DFT results

HSE run on gallium nitride, manganese at the gallium position next to tin at the gallium position, charge 0, spin 5/2, about C1 symmetry, nucleus: Ga with 4 N at 1.90 to 1.96 Å, 3.14 Å from the atom with the most spin finished: CQ(⁶⁹Ga) = -11.9 MHz, quadrupole asymmetry parameter = 0.29, Voronoi spin population of the atom = 0.010 electrons, spin-up minus spin-down s occupation in the atom's PAW sphere = 0.002 electrons, atomic p spin population ρp (PAW sphere) = 0.003 electrons, d-projected spin magnetization within the atom's PAW sphere = 0.003 electrons
DD-PBE0 on HSE06 geometries run on β-Ga2O3 (space group C2/m), Fe on Ga's site, charge -1, spin 2, on the Ga site with 6 O at a mean 2.00 Å, about Cs symmetry, nucleus: Ga with 4 O at 1.81 to 1.87 Å, 3.34 Å from the atom with the most spin, mean of 2 alike finished: CQ(⁶⁹Ga) = 19.2 MHz, Voronoi spin population of the atom = 0.005 electrons